Computed values

missing O atom with H added, near the boundary of amorphous La2O3 on amorphous SiO2, 0.3 Å from interface 1 on the amorphous SiO2 side by DFT-HSE06 (remark: one site in one model; a metastable level; includes a wider rearrangement of the stack; its depth differs with its charge; this method missed its lab check) => Et − Ev (0/-1), a-La2O3 3.49 eV